When Ba3In2O6 (space group I4/mmm) is calculated with r²SCAN, the self-trapping energy for holes is 0.18 eV and the STH level depth is 0.84 eV.
When trigonal Rb₂SeS (space group P31m) is calculated with r²SCAN+rVV10, the self-trapping energy for holes is 0.292 eV and the STH level depth is 0.80 eV.
We ran r²SCAN on monoclinic CsSb₂F₇ (space group C2/c) and found that its self-trapping energy for holes is 1.286 eV and its STH level depth is 3.16 eV.
When monoclinic Cu₂SiS₃ is calculated with r²SCAN (remark: no self-trapped carrier was found), the self-trapping energy for holes is 0.00 eV.
When tetragonal NaInTe₂ (space group I4/mcm) is calculated with r²SCAN (remark: no self-trapped carrier was found), the self-trapping energy for holes is 0.00 eV.
We ran r²SCAN on Al2CS (space group I-42d) (remark: no self-trapped carrier was found) and found that its self-trapping energy for holes is 0.00 eV.
When hexagonal Zn₂AlO₂N (space group P6₃mc) is calculated with r²SCAN, the self-trapping energy for holes is 0.128 eV and the STH level depth is 0.88 eV.
When orthorhombic Sr₂La₂O₅ (space group Cmcm) is calculated with r²SCAN+rVV10, the self-trapping energy for holes is 0.577 eV and the STH level depth is 1.69 eV.
We ran r²SCAN+rVV10 on double perovskite barium magnesium tungstate (space group Fm3̄m) and found that its self-trapping energy for holes is 0.433 eV and its STH level depth is 1.55 eV.
We ran r²SCAN+rVV10 on orthorhombic ScInS₃ (space group Cmc2₁) (remark: no self-trapped carrier was found) and found that its self-trapping energy for holes is 0.00 eV.
When zinc blende beryllium sulfide is calculated with r²SCAN+rVV10 (remark: no self-trapped carrier was found), the self-trapping energy for holes is 0.00 eV.
We ran r²SCAN on tetragonal TiSnO₄ (space group P4̄2₁m) and found that its self-trapping energy for holes is 0.279 eV and its STH level depth is 1.28 eV.
When tetragonal Ti₄SnO₁₀ (space group P4₂/mnm) is calculated with r²SCAN+rVV10, the self-trapping energy for holes is 0.09 eV and the STH level depth is 0.54 eV.
We ran r²SCAN on monoclinic Cu₂MgSiSeS₃ (space group Cm) (remark: no self-trapped carrier was found) and found that its self-trapping energy for holes is 0.00 eV.
When CsSc(SeO3)2 (space group P63) is calculated with r²SCAN+rVV10, the self-trapping energy for holes is 0.846 eV and the STH level depth is 2.05 eV.
We ran r²SCAN on YNbN2 (space group P63/mmc) (remark: no self-trapped carrier was found) and found that its self-trapping energy for holes is 0.00 eV.
When Sc2GeO5 (space group C2/c) is calculated with r²SCAN, the self-trapping energy for holes is 1.057 eV and the STH level depth is 2.48 eV.
We ran r²SCAN on monoclinic Cd₂Si₂As₃P (space group C2) (remark: no self-trapped carrier was found) and found that its self-trapping energy for holes is 0.00 eV.
When monoclinic Cu₂Ga₂Te₃Se (space group C2) is calculated with r²SCAN (remark: no self-trapped carrier was found), the self-trapping energy for holes is 0.00 eV.
We ran r²SCAN on orthorhombic CaB₂C₆ (space group Fmm2) (remark: no self-trapped carrier was found) and found that its self-trapping energy for holes is 0.00 eV.
We ran r²SCAN+rVV10 on orthorhombic barium indate (space group Ima2) (remark: no self-trapped carrier was found) and found that its self-trapping energy for holes is 0.00 eV.
We ran r²SCAN on trigonal AlSiCN (space group P3m1) (remark: no self-trapped carrier was found) and found that its self-trapping energy for holes is 0.00 eV.
When RbAgHfTe3 (space group P21/m) is calculated with r²SCAN+rVV10 (remark: no self-trapped carrier was found), the self-trapping energy for holes is 0.00 eV.
When tetragonal CdZn₄Te₄S (space group I4̄) is calculated with r²SCAN (remark: no self-trapped carrier was found), the self-trapping energy for holes is 0.00 eV.
We ran r²SCAN on Zn2Si2AsP3 (space group C2) (remark: no self-trapped carrier was found) and found that its self-trapping energy for holes is 0.00 eV.
We ran r²SCAN+rVV10 on rhombohedral NaSmTe₂ (space group R3̄m) (remark: no self-trapped carrier was found) and found that its self-trapping energy for holes is 0.00 eV.
We ran r²SCAN on orthorhombic YAlGeO₅ (space group Pbam) and found that its self-trapping energy for holes is 0.74 eV and its STH level depth is 2.20 eV.
We ran r²SCAN on orthorhombic Cu₂CdSiSe₃S (space group Pmn2₁) (remark: no self-trapped carrier was found) and found that its self-trapping energy for holes is 0.00 eV.
When (NH3OH)2C4O4N10·H2O (space group P-1) is calculated with r²SCAN+rVV10, the self-trapping energy for holes is 0.59 eV and the STH level depth is 1.59 eV.
We ran r²SCAN on orthorhombic aluminum antimonate (space group Pbcn) and found that its self-trapping energy for holes is 0.583 eV and its STH level depth is 1.58 eV.
When Cu2CdSiSe4 (space group Pmn21) is calculated with r²SCAN (remark: no self-trapped carrier was found), the self-trapping energy for holes is 0.00 eV.
When orthorhombic CsAgCO₃ (space group Ibca) is calculated with r²SCAN+rVV10 (remark: no self-trapped carrier was found), the self-trapping energy for holes is 0.00 eV.